Computed values

Crystal, Case, Method, Remark, Result
non-crystalline In–Ga–Zn oxide with [In]:[Ga]:[Zn] = 10:1:1, "O atom (neighbours In at 2.11 Å (which has 4 O), In at 2.16 Å (5 O), In at 2.30 Å (5 O), In at 2.42 Å (6 O)), defect-free quenched configuration #6", HSE06 ΔSCF on r²SCAN geometries, not checked against measurements; a learned potential made the glass, core-level O 1s binding-energy shift (relative to its element's mean in the defect-free film) 0.43 eV
amorphous indium zinc oxide with an atomic In:Zn ratio of 2:1, "O atom (neighbours In at 2.10 Å (which has 5 O), In at 2.14 Å (5 O), In at 2.19 Å (5 O), In at 2.21 Å (6 O); 3.18 Å from the defect) at an O vacancy holding one H (charge +1; as H on metal; the missing O was bonded to 2 In and 2 Zn; nearest metals Zn at 1.8 Å, Zn at 2.0 Å, In at 2.1 Å, In at 3.0 Å and In at 3.7 Å)", HSE06 ΔSCF on r²SCAN geometries, "not checked against measurements; a learned potential made the glass; includes a lasting rearrangement of the glass; without the cell's charged background, about 0.2 eV higher per unit of positive charge", core-level O 1s binding-energy shift (relative to its element's mean in the defect-free film) 0.76 eV
amorphous gallium zinc oxide with an atomic Ga:Zn ratio of 1:5, "O atom (neighbours Ga at 1.88 Å (which has 4 O), Zn at 1.95 Å (4 O), Zn at 1.99 Å (4 O), Zn at 2.01 Å (5 O)), defect-free quenched configuration #3", LAK ΔSCF on r²SCAN geometries, not checked against measurements; a learned potential made the glass, core-level O 1s binding-energy shift (relative to its element's mean in the defect-free film) 0.11 eV
bare Ta(110) surface, "O atom (bonded to 3 Ta of the surface; one of 3 alike) of reacted O3 (split into 3 × O (on Ta)), surface concentration Γ = 0.81 nm⁻²", PBEsol ΔSCF on r²SCAN+rVV10 geometries, not checked against measurements; other products may be lower, "core-level O 1s binding-energy shift (relative to O bonded to O in gaseous O3, after adding the adsorbate-free surface's work function) -6.14 eV"
monoclinic HfO2(001) on amorphous SiO2, O atom (bonded to 2 Hf at 1.90 to 1.92 Å with an angle of 141°; 2.7 Å from the defect's centre; 0.7 Å into the monoclinic HfO2 from the interface) at an O vacancy (charge 0; 3.4 Å into the monoclinic HfO2 from the interface) in a stack, HSE06 ΔSCF, atoms' shifts narrowly missed their lab check; one small model of the interface, core-level O 1s binding-energy shift (relative to the same atom without the defect) -0.04 eV
non-crystalline In–Ga–Zn oxide with [In]:[Ga]:[Zn] = 1:3:6, "O atom (of a hydroxyl; neighbours Zn at 1.97 Å (which has 4 O), Zn at 2.07 Å (4 O), In at 2.34 Å (6 O); H at 0.993 Å; 0.99 Å from the defect) at interstitial H (charge +1; as a hydroxyl; nearest metals Zn at 2.3 Å, Zn at 2.4 Å, Zn at 2.5 Å, Zn at 2.6 Å and In at 2.8 Å)", LAK ΔSCF on r²SCAN geometries, "a learned potential made the glass; includes a lasting rearrangement of the glass; without the cell's charged background, about 0.2 eV higher per unit of positive charge", core-level O 1s binding-energy shift (relative to its element's mean in the defect-free film) 1.42 eV
amorphous Al2O3 on amorphous In3GaZn2O8, O atom (bonded to 1 Zn at 1.98 Å and 3 In at 2.14 to 2.36 Å; 4.6 Å from the defect's centre; 2.5 Å into the amorphous In3GaZn2O8 from the interface) at an O vacancy (charge +2; 5.2 Å into the amorphous In3GaZn2O8 from the interface) in a stack, HSE06 ΔSCF, atoms' shifts narrowly missed their lab check; one small model of the interface; includes a wider rearrangement of the stack, core-level O 1s binding-energy shift (relative to the mean line inside the amorphous In3GaZn2O8 without the defect) 0.38 eV
SiO2 on 4H-SiC(0001) and (000-1) (model 4), O atom (bonded to 1 H at 0.97 Å and 2 Si at 1.76 to 1.87 Å; bonded to the added H; 1.0 Å into the amorphous SiO2 from the interface at the Si face (0001) of 4H-SiC) at a regular C-C bond with added 2 H (charge +2; 0.1 Å into the 4H-SiC from the interface at the Si face (0001) of 4H-SiC) in a stack, HSE06 ΔSCF, "atoms' shifts narrowly missed their lab check; one small model of the interface; a bond of the stack has broken; the named bond stays whole, and another breaks", core-level O 1s binding-energy shift (relative to the same atom without the defect) 4.13 eV
amorphous indium zinc oxide with an atomic In:Zn ratio of 1:2, hydroxyl's O at interstitial H (charge +1), HSE06 ΔSCF on r²SCAN geometries, "a learned potential made the glass; without the cell's charged background, about 0.2 eV higher per unit of positive charge; some sites aren't minima in HSE06; some sites include a lasting rearrangement of the glass", "core-level O 1s binding-energy shift (relative to its element's mean in the defect-free film, mean over the 6 sites where it's bonded to 3 Zn) 1.56 eV"
a-InGaZnO4 with OH coverage of 6.9 nm⁻², "O atom (in a molecule with no bond to the surface; bonded to H and O; donating an H bond to O; one of 2 alike) of intact adsorbed H2O2, surface concentration Γ = 0.86 nm⁻²", PBEsol ΔSCF on r²SCAN+rVV10 geometries, "not checked against measurements; one small patch, and a learned potential made the glass; the surface is metastable, as it has a lower form; less sure, as electrons probably drifted into a level that the hole pulls down", core-level O 1s binding-energy shift (relative to O bonded to H and O in gaseous H2O2) -3.19 eV
HfO2-covered Si(001), O atom (bonded to 1 Si at 1.63 Å and 1 Hf at 2.07 Å with an angle of 137°; 3.6 Å from the defect's centre; 0.9 Å into the amorphous HfO2 from the interface) at a Si dangling bond (backed by three Si) with added Cl (charge 0; at the interface) in a stack, HSE06 ΔSCF, atoms' shifts narrowly missed their lab check; one small model of the interface, core-level O 1s binding-energy shift (relative to the same atom without the defect) -0.43 eV
amorphous indium zinc oxide with an atomic In:Zn ratio of 1:1, "O atom (neighbours Zn at 1.93 Å (which has 4 O), Zn at 1.94 Å (3 O), Zn at 2.15 Å (4 O), In at 2.22 Å (5 O); 2.66 Å from the defect) at an O vacancy holding one H (charge +1; as H on metal; the missing O was bonded to 1 In and 3 Zn; nearest metals In at 1.8 Å, Zn at 2.1 Å, Zn at 2.3 Å, Zn at 3.1 Å and Zn at 3.3 Å)", HSE06 ΔSCF on r²SCAN geometries, "not checked against measurements; a learned potential made the glass; includes a lasting rearrangement of the glass; without the cell's charged background, about 0.2 eV higher per unit of positive charge", core-level O 1s binding-energy shift (relative to its element's mean in the defect-free film) 0.14 eV
TiN(001)/monoclinic ZrO2(010)/TiN(001) capacitor with excess oxygen (5.5 atoms/nm²), added O atom (bonded to 5 Ti at 2.07 to 2.31 Å; in the electrode's outer plane) at O on N's site (in the electrode's outer plane) in a stack, LAK ΔSCF on r²SCAN geometries, atoms' shifts narrowly missed their lab check; one small model of the interface; the shift's zero is unsure by a few tenths of an eV, core-level O 1s binding-energy shift (relative to the mean line 3 to 5.5 Å from the metal in the monoclinic ZrO2(010) without the defect) 0.07 eV
amorphous indium gallium oxide with an atomic In:Ga ratio of 2:1, "O atom (neighbours Ga at 2.08 Å (which has 5 O), In at 2.17 Å (4 O), In at 2.25 Å (5 O), In at 2.32 Å (6 O); 3.05 Å from the defect) at an O vacancy (charge +2; the missing O was bonded to 3 In; nearest metals In at 2.3 Å, In at 2.6 Å, Ga at 2.9 Å, In at 3.3 Å and Ga at 3.4 Å)", HSE06 ΔSCF on r²SCAN geometries, "not checked against measurements; a learned potential made the glass; without the cell's charged background, about 0.2 eV higher per unit of positive charge", core-level O 1s binding-energy shift (relative to its element's mean in the defect-free film) 0.04 eV
monoclinic HfO2(010) sandwiched between Mo(110) electrodes with 5.6 additional O atoms/nm², O atom (bonded to 1 Mo at 1.93 Å and 1 Hf at 1.98 Å with an angle of 111°; 2.4 Å from the defect's centre; 2.0 Å into the monoclinic HfO2(010) from the electrode's outer plane) at interstitial H (4.1 Å into the monoclinic HfO2(010) from the electrode's outer plane) in a stack, r²SCAN ΔSCF, atoms' shifts narrowly missed their lab check; one small model of the interface; includes a wider rearrangement of the stack; atoms move off their sites; the shift's zero is unsure by a few tenths of an eV, core-level O 1s binding-energy shift (relative to the mean line 3 to 5.5 Å from the metal in the monoclinic HfO2(010) without the defect) -1.53 eV
non-crystalline In–Ga–Zn oxide with [In]:[Ga]:[Zn] = 2:3:1, "O atom (neighbours Ga at 1.81 Å (which has 4 O), Zn at 1.90 Å (4 O), Zn at 2.00 Å (3 O); 3.02 Å from the defect) at an O vacancy (charge 0; the missing O was bonded to 2 In, 1 Ga and 1 Zn; nearest metals Zn at 1.4 Å, In at 1.8 Å, In at 2.3 Å, Ga at 2.7 Å and Ga at 3.8 Å)", HSE06 ΔSCF on r²SCAN geometries, not checked against measurements; a learned potential made the glass, core-level O 1s binding-energy shift (relative to its element's mean in the defect-free film) -0.34 eV